{"formula": "Au", "sg": "Fm3̄m", "case": "Oᵢ, P_H₂O = P_H₂ = 1 bar, solid solution only, compounds not considered", "xc": "DFT (r2SCAN)", "remark": "this method missed its lab check on heats of solution", "base-10 logarithm of the solid solubility of oxygen at 100 °C in atoms per matrix atom": -48.8, "base-10 logarithm of the solid solubility of oxygen at 400 °C in atoms per matrix atom": -27.8, "base-10 logarithm of the solid solubility of oxygen at 800 °C in atoms per matrix atom": -17.9}
{"formula": "TaN", "sg": "P6̄m2", "case": "Oᵢ, P_H₂O = P_H₂ = 1 bar, solid solution only, compounds not considered", "xc": "r2SCAN+rVV10 on rescaled r2SCAN geometries", "remark": "not checked against measurements", "base-10 logarithm of the solid solubility of oxygen at 100 °C in atoms per matrix atom": -35.0, "base-10 logarithm of the solid solubility of oxygen at 400 °C in atoms per matrix atom": -20.7, "base-10 logarithm of the solid solubility of oxygen at 800 °C in atoms per matrix atom": -13.9}
{"formula": "CoSi", "sg": "P213", "case": "interstitial O, under 1 bar of O2, if no compound forms", "xc": "RPBE on rescaled r2SCAN geometries", "remark": "not checked against measurements", "base-10 logarithm of the solid solubility of oxygen at 100 °C in atoms per matrix atom": -25.6, "base-10 logarithm of the solid solubility of oxygen at 400 °C in atoms per matrix atom": -16.4, "base-10 logarithm of the solid solubility of oxygen at 800 °C in atoms per matrix atom": -12.0}
{"formula": "CuAl₂", "sg": "I4/mcm", "case": "Oᵢ, P_H₂O = P_H₂ = 1 bar, solid solution only, compounds not considered", "xc": "RPBE on rescaled r2SCAN geometries", "remark": "not checked against measurements; beyond the dilute limit, so only a formal value", "base-10 logarithm of the solid solubility of oxygen at 100 °C in atoms per matrix atom": 12.0, "base-10 logarithm of the solid solubility of oxygen at 400 °C in atoms per matrix atom": 5.5, "base-10 logarithm of the solid solubility of oxygen at 800 °C in atoms per matrix atom": 2.7}
{"formula": "CoAl", "sg": "Pm3̄m", "case": "Oᵢ, P_H₂O = P_H₂ = 1 bar, solid solution only, compounds not considered", "xc": "RPBE on rescaled r2SCAN geometries", "remark": "not checked against measurements; run without spin, though r2SCAN would give the crystal moments", "base-10 logarithm of the solid solubility of oxygen at 100 °C in atoms per matrix atom": -36.3, "base-10 logarithm of the solid solubility of oxygen at 400 °C in atoms per matrix atom": -20.7, "base-10 logarithm of the solid solubility of oxygen at 800 °C in atoms per matrix atom": -13.4}
{"formula": "TiSi", "sg": "Pnma", "case": "Oᵢ, P_H₂O = P_H₂ = 1 bar, solid solution only, compounds not considered", "xc": "PBEsol on rescaled r2SCAN geometries", "remark": "not checked against measurements", "base-10 logarithm of the solid solubility of oxygen at 100 °C in atoms per matrix atom": -16.9, "base-10 logarithm of the solid solubility of oxygen at 400 °C in atoms per matrix atom": -10.3, "base-10 logarithm of the solid solubility of oxygen at 800 °C in atoms per matrix atom": -7.0}
{"formula": "Ru", "sg": "P63/mmc", "case": "O trapped at a vacancy, vacancies in equilibrium, under 1 bar each of H2O and H2, if no compound forms", "xc": "r2SCAN+rVV10 on rescaled r2SCAN geometries", "remark": "not checked against measurements", "base-10 logarithm of the solid solubility of oxygen at 100 °C in atoms per matrix atom": -52.2, "base-10 logarithm of the solid solubility of oxygen at 400 °C in atoms per matrix atom": -29.8, "base-10 logarithm of the solid solubility of oxygen at 800 °C in atoms per matrix atom": -19.2}
{"formula": "IrSi", "sg": "Pnma", "case": "interstitial O, under 1 bar of O2, if no compound forms", "xc": "RPBE on rescaled r2SCAN geometries", "remark": "not checked against measurements", "base-10 logarithm of the solid solubility of oxygen at 100 °C in atoms per matrix atom": -12.2, "base-10 logarithm of the solid solubility of oxygen at 400 °C in atoms per matrix atom": -8.8, "base-10 logarithm of the solid solubility of oxygen at 800 °C in atoms per matrix atom": -7.2}
{"formula": "Pd", "sg": "Fm3̄m", "case": "Oᵢ, P_O₂ = 1 bar, solid solution only, compounds not considered", "xc": "r2SCAN+rVV10 on rescaled r2SCAN geometries", "remark": "the same calculation in r2SCAN missed its lab check on heats of solution; run without spin, though r2SCAN would give the crystal moments", "base-10 logarithm of the solid solubility of oxygen at 100 °C in atoms per matrix atom": -11.5, "base-10 logarithm of the solid solubility of oxygen at 400 °C in atoms per matrix atom": -8.4, "base-10 logarithm of the solid solubility of oxygen at 800 °C in atoms per matrix atom": -6.9}